| Compound | Space group | Theory | Result |
|---|---|---|---|
| SrCaPd2Ga4 | Amm2 | r2SCAN meta-GGA | nearest-neighbour Pd–Ga distance 2.57 Å; nearest-neighbour Ca–Pd distance 2.96 Å; nearest-neighbour Sr–Pd distance 2.96 Å |
| ordered Mg0.25Cd0.75Cl2 | R-3m, no. 166 | r²SCAN+rVV10 | nearest-neighbour Mg–Cl distance 2.53 Å; nearest-neighbour Cd–Cl distance 2.62 Å |
| Tl2SeS | Fmmm | r²SCAN+rVV10 | nearest-neighbour Tl–S distance 2.58 Å; nearest-neighbour Tl–Se distance 2.68 Å |
| Sc5Mg2NiPd2 | P4/mbm, no. 127 | r2SCAN meta-GGA | nearest-neighbour Sc–Pd distance 2.68 Å; nearest-neighbour Sc–Ni distance 2.74 Å; nearest-neighbour Mg–Pd distance 2.97 Å |
| C5H12N8O8 | I-4 | r²SCAN+rVV10 | nearest-neighbour H–N distance 1.02 Å; nearest-neighbour C–H distance 1.09 Å; nearest-neighbour O–N distance 1.23 Å; C–C nearest-neighbor distance 1.54 Å |
| Li2Ni3F8 | C2/m | r²SCAN+U | nearest-neighbour Li–F distance 1.88 Å; nearest-neighbour Ni–F distance 1.99 Å |
| RbCu2H3Se2O10 | C2/m, no. 12 | r2SCAN meta-GGA | nearest-neighbour H–O distance 0.97 Å; nearest-neighbour Se–O distance 1.62 Å; nearest-neighbour Cu–O distance 1.93 Å; nearest-neighbour Rb–O distance 2.83 Å |
| LiPbAuS2 | P2/c, no. 13 | r2SCAN meta-GGA | nearest-neighbour Au–S distance 2.30 Å; nearest-neighbour Li–S distance 2.63 Å; nearest-neighbour Pb–S distance 2.91 Å |
| Sr4As3 | I-43d, no. 220 | r²SCAN+rVV10 | nearest-neighbour Sr–As distance 3.13 Å |
| LaY4Al5 | P4/mmm, no. 123 | r2SCAN meta-GGA | nearest-neighbour Y–Al distance 3.10 Å; nearest-neighbour La–Al distance 3.30 Å |
| BaAlSn | P63/mmc, no. 194 | r2SCAN meta-GGA | nearest-neighbour Al–Sn distance 2.73 Å; nearest-neighbour Ba–Al distance 3.53 Å; nearest-neighbour Ba–Sn distance 3.63 Å |
| Fe13Ga9 | C2/m, no. 12 | r2SCAN meta-GGA | nearest-neighbour Fe–Ga distance 2.43 Å; Fe–Fe nearest-neighbor distance 2.50 Å |
| Li3PtO4 | P2/c, no. 13 | r2SCAN meta-GGA | nearest-neighbour Pt–O distance 1.94 Å; nearest-neighbour Li–O distance 2.01 Å |
| Zr2Cu3Ga | Fmmm | r2SCAN meta-GGA | Cu–Cu nearest-neighbor distance 2.46 Å; nearest-neighbour Cu–Ga distance 2.46 Å; nearest-neighbour Zr–Cu distance 2.86 Å |
| Ba5Pu2O12 | P-1 | r²SCAN+U | nearest-neighbour Pu–O distance 1.97 Å; nearest-neighbour Ba–O distance 2.52 Å |
| Sc6Ge2Te3Se | C2/m | r2SCAN meta-GGA | nearest-neighbour Sc–Ge distance 2.66 Å; nearest-neighbour Sc–Se distance 2.77 Å; nearest-neighbour Sc–Te distance 2.95 Å |